Calculated properties

r2SCAN+rVV10 gives a (10-10)-cut slab of B4 (wurtzite, P63mc) ZnO with 6 cationic layers and vacuum on both sides (2×1 supercell, non-passivated, 1 Ga_Zn and 1 N_O in each 34 Å² cell, dopants placed in the outermost cation layer) (remark: not checked against measurements) a shortest Ga–N distance of 1.85 Å and an average change in bond vectors far from the dopants of 0.00 Å.